An In atom (with a share of the trapped electrons; neighbours O at 2.11, 2.17, 2.24, 2.26 and 2.34 Å; nearest metal In at 2.91 Å; 2.42 Å from the defect) at an O vacancy holding one H (charge -1; as H on metal; the missing O was bonded to 4 In; nearest metals In at 2.0 Å, In at 2.2 Å, In at 2.3 Å, In at 2.4 Å and Zn at 3.3 Å) in In-Zn-O in the amorphous phase (In:Zn at. ratio 5:1) was studied in r2SCAN ΔSCF (remark: not checked against measurements; a learned potential made the glass; it may ionize in a larger cell; metals trap two of the electrons, and in HSE06 such forms are almost never as stable as charge +1; without the cell's charged background, about 0.2 eV higher per unit of positive charge), where its core-level In 3d binding-energy shift (relative to its element's mean in the defect-free film) equals -0.44 eV.
Within LAK ΔSCF on r2SCAN geometries, an In atom (with a share of the trapped electrons; neighbours O at 2.12, 2.20, 2.25, 2.40 and 2.59 Å; nearest metal In at 2.70 Å; 2.92 Å from the defect) at interstitial H (charge -1; as a hydroxyl; nearest metals Ga at 2.3 Å, Ga at 2.6 Å, In at 2.6 Å, In at 2.9 Å and Ga at 3.1 Å) in In-Ga-O in the amorphous phase (In:Ga at. ratio 1:1) (remark: not checked against measurements; a learned potential made the glass; metals trap two of the electrons, and in HSE06 such forms are almost never as stable as charge +1; includes a lasting rearrangement of the glass; without the cell's charged background, about 0.2 eV higher per unit of positive charge) is found to have a core-level In 3d binding-energy shift (relative to its element's mean in the defect-free film) of -0.04 eV.
An In atom (with a share of the trapped electrons; neighbours O at 2.15, 2.17, 2.19 and 2.33 Å; nearest metal In at 2.78 Å; 1.99 Å from the defect) at an O vacancy holding one H (charge -1; as H on metal; the missing O was bonded to 2 In and 1 Zn; nearest metals In at 1.4 Å, In at 2.0 Å, Zn at 3.1 Å, Zn at 3.2 Å and In at 3.7 Å) in In-Zn-O in the amorphous phase (In:Zn at. ratio 2:1) was studied in HSE06 ΔSCF on r2SCAN geometries (remark: not checked against measurements; a learned potential made the glass; metals trap two of the electrons, and in HSE06 such forms are almost never as stable as charge +1; includes a lasting rearrangement of the glass; without the cell's charged background, about 0.2 eV higher per unit of positive charge), where its core-level In 3d binding-energy shift (relative to its element's mean in the defect-free film) equals -0.10 eV.
Within LAK ΔSCF on r2SCAN geometries, an In atom (with a share of the trapped electrons; neighbours O at 2.12, 2.12, 2.16 and 2.50 Å; nearest metal Zn at 2.69 Å; 1.7 Å from the defect) at an O vacancy with one H 2.5 Å away (charge -1; as H on metal; the missing O was bonded to 2 In and 2 Zn; the metals nearest to the vacant site are In at 1.7 Å, Zn at 1.8 Å, In at 2.1 Å, Zn at 2.3 Å and Ga at 3.4 Å) in amorphous InGaZnO4 of low density (5.24 g/cm³) (remark: not checked against measurements; a learned potential made the glass; it may ionize in a larger cell; metals trap two of the electrons, and in HSE06 such forms are almost never as stable as charge +1; without the cell's charged background, about 0.2 eV higher per unit of positive charge) is found to have a core-level In 3d binding-energy shift (relative to its element's mean in the defect-free film) of -0.76 eV.
Within LAK ΔSCF on r2SCAN geometries, an In atom (neighbours O at 2.11, 2.14, 2.22, 2.25, 2.28 and 2.29 Å; nearest metal Ga at 3.14 Å; 2.23 Å from the defect) at an O vacancy (charge +2; the missing O was bonded to 2 In and 1 Ga; nearest metals In at 2.2 Å, In at 2.2 Å, Ga at 2.9 Å, In at 3.1 Å and Ga at 3.2 Å) in In-Ga-O in the amorphous phase (In:Ga at. ratio 2:1) (remark: not checked against measurements; a learned potential made the glass; without the cell's charged background, about 0.2 eV higher per unit of positive charge) is found to have a core-level In 3d binding-energy shift (relative to its element's mean in the defect-free film) of 0.23 eV.
Within LAK ΔSCF on r2SCAN geometries, an In atom (with a share of the trapped electrons; neighbours O at 2.10, 2.25, 2.26 and 2.44 Å; nearest metal In at 3.04 Å; 1.68 Å from the defect) at an O vacancy (charge 0; the missing O was bonded to 4 In; nearest metals In at 1.7 Å, In at 2.3 Å, In at 2.6 Å, In at 2.7 Å and Ga at 2.9 Å) in In-Ga-O in the amorphous phase (In:Ga at. ratio 3:1) (remark: not checked against measurements; a learned potential made the glass; it may ionize in a larger cell) is found to have a core-level In 3d binding-energy shift (relative to its element's mean in the defect-free film) of -0.62 eV.
Within HSE06 ΔSCF on r2SCAN geometries, an In atom (with a share of the trapped electrons; neighbours O at 2.22, 2.23 and 2.26 Å; nearest metal Zn at 2.87 Å; 4.03 Å from the defect) at an O vacancy holding one H (charge -1; as H on metal; the missing O was bonded to 4 Zn; nearest metals Zn at 1.7 Å, Zn at 1.8 Å, Zn at 2.3 Å, Zn at 3.2 Å and Zn at 3.4 Å) in amorphous In-Zn oxide (In:Zn = 1:2) (remark: not checked against measurements; a learned potential made the glass; it may ionize in a larger cell; metals trap two of the electrons, and in HSE06 such forms are almost never as stable as charge +1; includes a lasting rearrangement of the glass; without the cell's charged background, about 0.2 eV higher per unit of positive charge) is found to have a core-level In 3d binding-energy shift (relative to its element's mean in the defect-free film) of -0.26 eV.